| Compound | Symmetry | System | Functional | Result |
|---|---|---|---|---|
| CrTaS4 | P-6m2 | +1.5% biaxial strain in the (0001) plane | LDA | density of states within about 0.2 eV of the Fermi level 0.475 states/eV per atom |
| AgAuSn | I4/mmm, No. 139 | [110] axis strained by +3%, remaining dimensions unchanged | RPBE | density of states within about 0.2 eV of the Fermi level 0.350 states/eV per atom |
| LiPd₂Sn | Fm-3m, No. 225 | - | PBEsol | density of states within about 0.2 eV of the Fermi level 0.397 states/eV per atom; mean Fermi velocity 8.691 10⁵ m/s; shear modulus (Hill average) 24.34 GPa; Young's modulus (Hill average) 68.59 GPa; elastic constant C11 130.9 GPa; elastic constant C12 122.7 GPa |
| HNiO₂ | Cmcm, No. 63 | - | LDA | density of states within about 0.2 eV of the Fermi level 0.315 states/eV per atom |